Calculated properties

rock-salt lithium chloride [Fm-3m], biaxial ε_∥ = -2%, (001) plane | HSE06@PBE | computed band gap 7.88 eV; vs measured: unstrained LiCl (rock salt, Fm-3m): band gap = 9.4 eV (mostly low-temperature values)
O8 Si3 Sn1 [Cmmm], Cmmm ordered phase | HSE06 | computed band gap 4.99 eV
MgGeO2 [P4mm] | PBE0@PBE | computed band gap 2.94 eV
Cd3 Se4 Zn1 [P3m1] | HSE06 | computed band gap 1.71 eV